{"compound": "FeSeSN3Cl2", "space_group": "P-1", "method": "r2SCAN+rVV10", "largest spin moment on one atom [μB]": 2.910}
{"compound": "Mn2SiSe4", "space_group": "I-42m", "method": "MVS", "largest spin moment on one atom [μB]": 4.277}
{"compound": "CuNb2O6", "space_group": "C2/m", "method": "PBEsol", "remark": "not the ground state", "largest spin moment on one atom [μB]": 0.606}
{"compound": "FeRuAg2O8", "space_group": "I-4", "method": "HSE06", "largest spin moment on one atom [μB]": 1.608}
{"compound": "CaV3O8", "space_group": "P21/m", "method": "HLE16", "largest spin moment on one atom [μB]": 1.313}
{"compound": "Cs2LiTiCl6", "space_group": "P-3m1", "method": "PBEsol", "largest spin moment on one atom [μB]": 0.826}
{"compound": "V2Ti2O7", "space_group": "C2/m", "method": "MS0", "largest spin moment on one atom [μB]": 1.846}
{"compound": "Y5Mo2O12", "space_group": "C2/m", "system": "+3% axial strain along [100] at fixed cross-section", "method": "PBEsol", "largest spin moment on one atom [μB]": 0.316, "energy relative to the unstrained cell [meV/atom]": 9.846, "uniaxial stress, positive in tension [GPa]": 8.359}